Simulation summary

| crystal | case | method | remark | Arrhenius activation energy of molecular desorption (250 °C) [eV] | log10 of the rate constant of molecular desorption in s⁻¹ (150 °C) | log10 of the rate constant of molecular desorption in s⁻¹ (250 °C) | log10 of the rate constant of molecular desorption in s⁻¹ (350 °C) |
|---|---|---|---|---|---|---|---|
| a-SiO2 with a surface OH coverage of 4.1 per nm² | HfCl4 adsorbed on a full inhibitor layer of trimethoxy(phenyl)silane (bound by SiPh(OMe)3 + H* → SiC8H11O2* + CH4O; 2.1 per nm²), 1.45 nm² cell | transition-state theory on ωB97M-V//r2SCAN+rVV10 | not checked against measurements; one patch of a glass that a learned potential made; the slab has a lower form; with estimated vibrations | 1.65 | -0.9 | 2.9 | 5.4 |